Compound & Symmetry & Case & Functional & Energy difference ΔE with respect to the unstrained lattice [meV/atom] & Mean in-plane stress σ$_{∥}$ (positive = tensile) [GPa] \\
\hline
rhombohedral Sb & R-3m & -2% biaxial strain in the (0001) plane & vdW-DF-cx & 7.238 & -1.658 \\
cesium hexachloroplumbate(IV) & Fm-3m & +2.4% (001) biaxial strain, out-of-plane dimension fixed & PET-MAD-S 1.6+D3(BJ) (machine-learned potential) & 2.850 & 0.577 \\
ordered Sc$_{0.5}$Ga$_{0.5}$N & P3m1 & -3% equibiaxial strain in (0001) & DFT (PBE) & 19.50 & -8.190 \\
anatase TiO2 & I41/amd & +2% biaxial strain in the (001) plane & GFN1-xTB (tight binding) & 5.222 & 4.080 \\